r2SCAN+rVV10 run on a free-standing (-111) film of 6 cation layers cut from monoclinic (P21/c) ZrO2, with 2 H2O taken up on each face, doped with 2 Y for Zr and 1 O vacancy per 44 Å² cell, dopants in the middle layers (remark: not checked against measurements; sensitive to the arrangement of H) finished: abs. change in face-to-face E_vac offset (doped vs. undoped) = 0.43 eV